DFT results

## InGaZnO4 in P2/m, Sn on Ga's site next to a vacancy of O, with its cations ordered, in its lowest form at each charge
r2SCAN results
remark: the pair may not be bound; its two charges lie on unlike sites or axes; not checked against measurements
transition level above valence band (+3/+1): 0.10 eV
pressure coefficient of the transition level's height above the valence band (+3/+1): -51 meV/GPa
pressure coefficient of the transition level's depth below the conduction band (+3/+1): 71 meV/GPa